| Formula | Space group | Theory | Remark | HSE06-calculated average altermagnetic (AM) splitting of opposite-spin bands [eV] |
|---|---|---|---|---|
| Mn3Te2Cl4 | Pnnm | a study of an altermagnet's splitting in HSE06 (with r2SCAN+rVV10's k-mesh correction) | from a coarse k-mesh | 0.114 |
| monoclinic Mn2Fe4O15P3 | C2/c | HSE06 | - | 0.189 |
| orthorhombic CoZnO2 | Pna21 | a study of an altermagnet's splitting in HSE06 (with r2SCAN's k-mesh correction) | from a coarse k-mesh | 0.007 |
| rhombohedral MoLaO3 | R-3c | HSE06 | - | 0.022 |
| monoclinic TcTiO4 | C2/m | a test of r2SCAN+U's magnetic order (no splitting calculated) | not an altermagnet | 0.000 |
| tetragonal Ti2Mn2Ba4O11 | P42/mmc | HSE06 | - | 0.329 |
| monoclinic OsInO4 | P21/c | a test of r2SCAN's magnetic order (no splitting calculated) | not an altermagnet | 0.000 |
| rhombohedral VCr3Mg2S8 | R-3m | a test of r2SCAN's magnetic order (no splitting calculated) | not an altermagnet | 0.000 |
| Y4MnFe2AlO12 | P21/c | a test of r2SCAN's magnetic order (no splitting calculated) | not an altermagnet, but too close in energy to one to be ranked | 0.000 |
| tetragonal MnGeO4 | I41md | HSE06 | - | 0.049 |
| monoclinic Mo8O21 | Pc | a test of r2SCAN+U's magnetic order (no splitting calculated) | not an altermagnet | 0.000 |
| monoclinic TiMnO3F | Cc | a test of r2SCAN+U's magnetic order (no splitting calculated) | not an altermagnet | 0.000 |
| monoclinic VFe2O5 | C2/c | a study of an altermagnet's splitting in HSE06 (with r2SCAN+U's k-mesh correction) | from a coarse k-mesh | 0.242 |
| tetragonal WNiO4 | I41md | a test of r2SCAN+U's magnetic order (no splitting calculated) | not an altermagnet | 0.000 |
| tetragonal CaCu2B2O6 | I-42m | HSE06 | - | 0.007 |
| monoclinic CrN4H12ICl2 | C2/m | a test of r2SCAN+rVV10's magnetic order (no splitting calculated) | - | 0.000 |
| tetragonal OsScO4 | P-421m | HSE06 | - | 0.109 |
| tetragonal TlMn2CsSb2 | P4mm | a test of r2SCAN+rVV10's magnetic order (no splitting calculated) | not an altermagnet | 0.000 |
| orthorhombic Fe2LaSbO6 | Cmc21 | HSE06 | - | 0.023 |
| monoclinic HgCuO2 | P21/c | a test of r2SCAN+U's magnetic order (no splitting calculated) | not an altermagnet | 0.000 |
| FeInO2F2 | I41md | HSE06 | - | 0.069 |
| rhombohedral Cr2S3 | - | a test of r2SCAN's magnetic order (no splitting calculated) | - | 0.000 |
| tetragonal V2AlO4 | I-4m2 | HSE06 | - | 0.147 |
| orthorhombic PtNi2O4 | Cmmm | HSE06 | - | 0.095 |
| monoclinic Co2O5P | C2/c | a study of an altermagnet's splitting in HSE06 (with r2SCAN's k-mesh correction) | from a coarse k-mesh | 0.086 |
| monoclinic RuBaO4 | P21/c | a test of r2SCAN's magnetic order (no splitting calculated) | not an altermagnet | 0.000 |
| hexagonal NiO | P63/mmc | HSE06 | - | 0.016 |
| LiMnMoO4F | C2/c | a test of r2SCAN's magnetic order (no splitting calculated) | not an altermagnet | 0.000 |
| orthorhombic Mn3CuLiTe4 | Pna21 | a study of an altermagnet's splitting in HSE06 (with r2SCAN's k-mesh correction) | from a coarse k-mesh | 0.082 |
| tetragonal CuAgK4GeF12 | I41md | HSE06 | - | 0.147 |
| orthorhombic Mo2O5 | Pmmn | HSE06 | - | 0.003 |
| tetragonal V2As2O7 | I41md | a study of an altermagnet's splitting in HSE06 (with r2SCAN+U's k-mesh correction) | from a coarse k-mesh | 0.008 |